Simulation summary

compound  case  theory  remark  result
low-density non-crystalline InGaZnO4 (mass density 5.24 g/cm³)  O atom (bonded to 2 In and 2 Zn; 3.10 Å from the defect) at an O vacancy holding one H (charge +1; as H on metal; the missing O was bonded to 1 In, 1 Ga and 1 Zn; nearest metals In at 2.1 Å, Zn at 2.4 Å, Ga at 3.3 Å, In at 3.5 Å and Zn at 3.7 Å)  HSE06 on r²SCAN geometries  such values missed their lab check; a learned potential made the glass; includes a lasting rearrangement of the glass  ¹⁷O quadrupolar coupling constant C_Q -2.42 MHz
amorphous In-Ga-Zn oxide (In:Ga:Zn = 5:1:6)  O atom (bonded to 1 In and 3 Zn; 3.50 Å from the defect) at an O vacancy (charge 0; the missing O was bonded to 1 In and 3 Zn; nearest metals In at 1.5 Å, Zn at 1.8 Å, Zn at 1.9 Å, Zn at 2.6 Å and Zn at 3.0 Å)  LAK on r²SCAN geometries  such values missed their lab check; a learned potential made the glass  ¹⁷O quadrupolar coupling constant C_Q -3.23 MHz
a-In–Ga–Zn–O with cation ratio In:Ga:Zn = 10:1:1  O atom (bonded to 3 In and 1 Zn; 2.50 Å from the defect) at interstitial H (charge +1; as a hydroxyl; nearest metals In at 2.5 Å, In at 2.6 Å, In at 2.6 Å, In at 2.9 Å and In at 3.1 Å)  r2SCAN  such values missed their lab check; a learned potential made the glass  ¹⁷O quadrupolar coupling constant C_Q 3.17 MHz; EFG asymmetry parameter η 0.80
a-In–Ga–Zn–O with cation ratio In:Ga:Zn = 1:3:2  O atom (bonded to 2 In, 1 Ga and 1 Zn; 2.58 Å from the defect) at an O vacancy (charge 0; the missing O was bonded to 3 In and 1 Ga; nearest metals Ga at 1.7 Å, In at 2.2 Å, In at 2.5 Å, In at 2.6 Å and Zn at 3.1 Å)  LAK on r²SCAN geometries  such values missed their lab check; a learned potential made the glass  ¹⁷O quadrupolar coupling constant C_Q 3.43 MHz
a-In–Ga–Zn–O with cation ratio In:Ga:Zn = 4:2:3  O atom (bonded to 3 In and 1 Zn; 3.91 Å from the defect) at an O vacancy (charge 0; the missing O was bonded to 3 In and 1 Zn; nearest metals In at 1.7 Å, In at 2.1 Å, Zn at 2.4 Å, In at 2.7 Å and Zn at 3.1 Å)  HSE06 on r²SCAN geometries  such values missed their lab check; a learned potential made the glass; it may ionize in a larger cell  ¹⁷O quadrupolar coupling constant C_Q -1.09 MHz
non-crystalline In2O3  O atom (bonded to 3 In; 3.03 Å from the defect) (the lower in coupling of 2 such) at an O vacancy (charge 0; the missing O was bonded to 4 In; nearest metals In at 1.6 Å, In at 1.8 Å, In at 2.2 Å, In at 2.5 Å and In at 3.6 Å)  LAK on r²SCAN geometries  such values missed their lab check; a learned potential made the glass  ¹⁷O quadrupolar coupling constant C_Q 3.32 MHz
a-In–Ga–Zn–O with cation ratio In:Ga:Zn = 2:1:1  O atom (bonded to 2 In and 1 Ga; 2.68 Å from the defect) at interstitial H (charge -1; as H on metal; nearest metals Zn at 1.6 Å, In at 2.0 Å, In at 2.4 Å, Zn at 2.8 Å and Ga at 3.7 Å)  LAK on r²SCAN geometries  such values missed their lab check; a learned potential made the glass; usually not the lowest form at this charge; includes a lasting rearrangement of the glass  ¹⁷O quadrupolar coupling constant C_Q 5.03 MHz
a-In–Ga–Zn–O with cation ratio In:Ga:Zn = 1:1:2  O atom (bonded to 1 Ga and 3 Zn; 3.21 Å from the defect) at an O vacancy holding two H (charge +2; as one H on metal and a hydroxyl; the missing O was bonded to 3 In and 1 Zn; nearest metals Zn at 1.9 Å, In at 2.0 Å, In at 2.3 Å, In at 2.9 Å and Zn at 3.7 Å)  r2SCAN  such values missed their lab check; a learned potential made the glass; the sign means little, as η is near 1  ¹⁷O quadrupolar coupling constant C_Q -2.26 MHz; EFG asymmetry parameter η 0.97